DFT results

Al2MgLa2 in P4/mbm
functional: r2SCAN
average Bader charge of La: 1.13 e
average Bader charge of Mg: 0.94 e
average Bader charge of Al: -1.60 e

struvite-type NH4NiPO4·6H2O
functional: r²SCAN+U+rVV10
average Bader charge of N: -1.20 e
average Bader charge of H: 0.61 e
average Bader charge of Ni: 1.43 e
average Bader charge of P: 3.86 e
average Bader charge of O: -1.39 e

Na2CsPS4 in I-42m
functional: r²SCAN+rVV10
average Bader charge of Cs: 0.79 e
average Bader charge of Na: 0.86 e
average Bader charge of P: 1.61 e
average Bader charge of S: -1.03 e

ZrY2K2S6 in C2/m
functional: r²SCAN+rVV10
average Bader charge of K: 0.82 e
average Bader charge of Y: 2.02 e
average Bader charge of Zr: 2.24 e
average Bader charge of S: -1.32 e